Be2BO3F [#155] | HSE | computed direct gap E_g^dir: 8.27 eV
TaGaBa2O6 [#225] | r²SCAN | computed direct gap E_g^dir: 4.46 eV
InMgCl3 [#194] | HSEsol | computed direct gap E_g^dir: 4.52 eV | density: 3.29 g/cm³ | energy relative to the most stable decomposition products: 37 meV atom⁻¹
Nb3TaHf4O18 [#1] | HSE | computed direct gap E_g^dir: 4.21 eV
MnVO3F [Cc] | r²SCAN+U | computed direct gap E_g^dir: 1.01 eV
Ag3K3As2 [#217] | HSE | computed direct gap E_g^dir: 0.94 eV
LiYTe2 [C2/m] | HSE | computed direct gap E_g^dir: 1.85 eV | density: 4.70 g/cm³ | energy relative to the most stable decomposition products: 9 meV atom⁻¹
KH2SCl [Pmma] | HSE | computed direct gap E_g^dir: 5.70 eV
VNaF3 [#167] | r²SCAN+U+rVV10 | computed direct gap E_g^dir: 2.34 eV
Bi2Li11I5 [#160] | HSE | computed direct gap E_g^dir: 2.10 eV
RbCuI4 [P42/m] | HSE | computed direct gap E_g^dir: 1.80 eV
β-C3N4 | r²SCAN | computed direct gap E_g^dir: 3.94 eV
MnWO4 [I41/a] | r²SCAN+U | computed direct gap E_g^dir: 3.32 eV
OsLi4O5 [#87] | r²SCAN | computed direct gap E_g^dir: 0.64 eV
BiYBa2O6 [#87] | HSE | computed direct gap E_g^dir: 3.76 eV
MnLi5N4 [#59] | HSE | computed direct gap E_g^dir: 1.97 eV
RuCr2TlO8 [#12] | r²SCAN | computed direct gap E_g^dir: 0.38 eV
rock salt MgSe | HSEsol | computed direct gap E_g^dir: 3.60 eV | density: 4.28 g/cm³ | energy relative to the most stable decomposition products: -694 meV atom⁻¹; vs expt.: density = 4.27 g/cm³ (halite type); MgSe (zinc blende, F-43m): band gap = 4.05 eV (300 K)
PbLiKCl6 [#146] | r²SCAN+rVV10 | computed direct gap E_g^dir: 1.56 eV
Rb2LiNiF6 [I4/mmm] | HSE | computed direct gap E_g^dir: 3.06 eV
Cr2Y2O7 [#88] | r²SCAN+U | computed direct gap E_g^dir: 0.62 eV
orthorhombic ZnSb [Pbca] | HSE | computed direct gap E_g^dir: 0.95 eV
PtK2 [#225] | HSE | computed direct gap E_g^dir: 2.37 eV
MnVMoO6 [P1] | r²SCAN | computed direct gap E_g^dir: 0.62 eV